Calculated properties

amorphous In-Ga-Zn-O (In:Ga:Zn = 1:4:1), O vacancy (charge +1; the missing O was bonded to 2 Ga and 1 Zn; nearest metals Ga at 1.7 Å, Ga at 2.5 Å, Zn at 2.6 Å, Ga at 2.9 Å and Ga at 3.5 Å) by r²SCAN (remark: not checked against measurements; a learned potential made the glass; it may ionize in a larger cell; this form is never the stable one in HSE06) => standard deviation of the whole ESR pattern from In, Ga and H hyperfine splittings 135.4 mT, standard deviation of the whole ESR pattern from In, Ga and H hyperfine splittings (without the nucleus that adds most) 19.4 mT, participation ratio of the spin (as a share of a cell of about 170 atoms) 0.027